crystal & system & method & remark & ²⁹Si a_iso [MHz] & A_dip(²⁹Si) (A∥ = A_iso + 2A_dip) [MHz] \\
\hline
c-Si & titanium interstitial (Ti_i), charge +2, spin 1, about C3v symmetry, nucleus: Si with 4 Si at 2.35 to 2.36 Å, 5.95 Å from the atom with the most spin, mean of 3 alike & PBEsol on HSE06 geometries & the isotropic part lacks core polarization & -5.72 & -0.32 \\